In2Sn2BiSb [P-4m2] by r²SCAN+D3(BJ) (remark: doubtful: it includes the strain energy of another functional's geometry) → energy of mixing ΔE_mix (reference states: InSnBi and InSnSb, both in space group F-43m) -1.695 meV per atom
In4Sn4Bi3Sb [P-43m] by rMS-RPBEl → energy of mixing ΔE_mix (reference states: InSnBi and InSnSb, both in space group F-43m) 0.406 meV per atom